| crystal | space group | method | volume [Å³/atom] |
|---|---|---|---|
| Cs₂TeO₄ | I4/mmm | hybrid DFT (HSE06) | 18.8 |
| Bi₂MgO₆ | C2/m | rMS-RPBEl | 14.5 |
| Zn₂HgMg₃S₂Se₄ | P1 | DFT (r2SCAN) | 24.3 |
| Ca₂NaKBr₆ | R3 | hybrid DFT (HSE06) | 33.8 |